Calculated properties

| crystal | symmetry | case | method | E_f [eV] |
|---|---|---|---|---|
| C4HfNb2Ta | No. 99 | neutral Hf on the Ta site (HfTa), 32-atom host supercell, chemical potentials taken from the elemental phases | PET-MAD-S 1.6 (machine-learned potential) | -0.94 |